a-Ta64Ca16Fe11Au9 by r2SCAN meta-GGA (remark: a learned potential made the glass; the alloy has partly unmixed) => vibrational specific heat (harmonic, T = 100 K) 0.129 J/g·K, vibrational specific heat (harmonic, T = 150 K) 0.149 J/g·K, vibrational specific heat (harmonic, T = 200 K) 0.158 J/g·K, vibrational specific heat (harmonic, T = 250 K) 0.163 J/g·K, vibrational specific heat (harmonic, T = 300 K) 0.165 J/g·K, vibrational specific heat (harmonic, T = 400 K) 0.168 J/g·K
non-crystalline 52SnO2–35ZnO–13WO3 (mol%) by r2SCAN+rVV10 (remark: a learned potential made the glass) => vibrational specific heat (harmonic, T = 100 K) 0.170 J/g·K, vibrational specific heat (harmonic, T = 150 K) 0.248 J/g·K, vibrational specific heat (harmonic, T = 200 K) 0.308 J/g·K, vibrational specific heat (harmonic, T = 250 K) 0.352 J/g·K, vibrational specific heat (harmonic, T = 300 K) 0.385 J/g·K, vibrational specific heat (harmonic, T = 400 K) 0.427 J/g·K
non-crystalline Sb50Ga13Ge7S30 by r2SCAN+rVV10 (remark: a learned potential made the glass; the alloy has partly unmixed) => vibrational specific heat (harmonic, T = 500 K) 0.288 J/g·K, vibrational specific heat (harmonic, T = 600 K) 0.290 J/g·K
non-crystalline 29.8In2O3–22.9Ga2O3–29ZnO–18.3SnO2 (mol%) by r2SCAN+rVV10 (remark: a learned potential made the glass) => vibrational specific heat (harmonic, T = 500 K) 0.479 J/g·K, vibrational specific heat (harmonic, T = 600 K) 0.493 J/g·K
non-crystalline Ge17Se68Te15 by r2SCAN+rVV10 (remark: a learned potential made the glass) => vibrational specific heat (harmonic, T = 500 K) 0.287 J/g·K, vibrational specific heat (harmonic, T = 600 K) 0.289 J/g·K
a-Fe73Ni14P13 by r2SCAN meta-GGA (remark: a learned potential made the glass) => vibrational specific heat (harmonic, T = 500 K) 0.453 J/g·K, vibrational specific heat (harmonic, T = 600 K) 0.458 J/g·K
non-crystalline 21.2Al2O3–42.4HfO2–36.4ZrO2 (mol%) by r2SCAN+rVV10 (remark: a learned potential made the glass) => vibrational specific heat (harmonic, T = 100 K) 0.146 J/g·K, vibrational specific heat (harmonic, T = 150 K) 0.231 J/g·K, vibrational specific heat (harmonic, T = 200 K) 0.301 J/g·K, vibrational specific heat (harmonic, T = 250 K) 0.355 J/g·K, vibrational specific heat (harmonic, T = 300 K) 0.396 J/g·K, vibrational specific heat (harmonic, T = 400 K) 0.449 J/g·K
a-Fe66Co19P15 by r2SCAN meta-GGA (remark: a learned potential made the glass) => vibrational specific heat (harmonic, T = 100 K) 0.248 J/g·K, vibrational specific heat (harmonic, T = 150 K) 0.339 J/g·K, vibrational specific heat (harmonic, T = 200 K) 0.387 J/g·K, vibrational specific heat (harmonic, T = 250 K) 0.414 J/g·K, vibrational specific heat (harmonic, T = 300 K) 0.431 J/g·K, vibrational specific heat (harmonic, T = 400 K) 0.448 J/g·K
amorphous Ti57Cu33B10 by r2SCAN meta-GGA (remark: a learned potential made the glass) => vibrational specific heat (harmonic, T = 500 K) 0.486 J/g·K, vibrational specific heat (harmonic, T = 600 K) 0.491 J/g·K
non-crystalline 53.2SnO2–15.6In2O3–31.2ZrO2 (mol%) by r2SCAN+rVV10 (remark: a learned potential made the glass) => vibrational specific heat (harmonic, T = 500 K) 0.458 J/g·K, vibrational specific heat (harmonic, T = 600 K) 0.473 J/g·K
amorphous Zn64Ga36 oxide by r2SCAN+rVV10 (remark: a learned potential made the glass) => vibrational specific heat (harmonic, T = 500 K) 0.573 J/g·K, vibrational specific heat (harmonic, T = 600 K) 0.590 J/g·K
a-Co58Si18B16Zr8 by r2SCAN meta-GGA (remark: a learned potential made the glass) => vibrational specific heat (harmonic, T = 100 K) 0.219 J/g·K, vibrational specific heat (harmonic, T = 150 K) 0.317 J/g·K, vibrational specific heat (harmonic, T = 200 K) 0.377 J/g·K, vibrational specific heat (harmonic, T = 250 K) 0.416 J/g·K, vibrational specific heat (harmonic, T = 300 K) 0.441 J/g·K, vibrational specific heat (harmonic, T = 400 K) 0.470 J/g·K
amorphous Si78B13Al9 oxynitride with 10% N by r2SCAN+rVV10 (remark: a learned potential made the glass) => vibrational specific heat (harmonic, T = 100 K) 0.259 J/g·K, vibrational specific heat (harmonic, T = 150 K) 0.412 J/g·K, vibrational specific heat (harmonic, T = 200 K) 0.544 J/g·K, vibrational specific heat (harmonic, T = 250 K) 0.655 J/g·K, vibrational specific heat (harmonic, T = 300 K) 0.750 J/g·K, vibrational specific heat (harmonic, T = 400 K) 0.896 J/g·K
non-crystalline Si0.75Sr0.25O0.433N0.878 by r2SCAN+rVV10 (remark: a learned potential made the glass) => vibrational specific heat (harmonic, T = 500 K) 0.747 J/g·K, vibrational specific heat (harmonic, T = 600 K) 0.792 J/g·K
non-crystalline 73.9SnO2–13.6In2O3–12.5ZnO (mol%) by r2SCAN+rVV10 (remark: a learned potential made the glass) => vibrational specific heat (harmonic, T = 100 K) 0.162 J/g·K, vibrational specific heat (harmonic, T = 150 K) 0.239 J/g·K, vibrational specific heat (harmonic, T = 200 K) 0.300 J/g·K, vibrational specific heat (harmonic, T = 250 K) 0.345 J/g·K, vibrational specific heat (harmonic, T = 300 K) 0.377 J/g·K, vibrational specific heat (harmonic, T = 400 K) 0.419 J/g·K
a-Ca70Mg20La10 by r2SCAN meta-GGA (remark: a learned potential made the glass) => vibrational specific heat (harmonic, T = 500 K) 0.526 J/g·K, vibrational specific heat (harmonic, T = 600 K) 0.528 J/g·K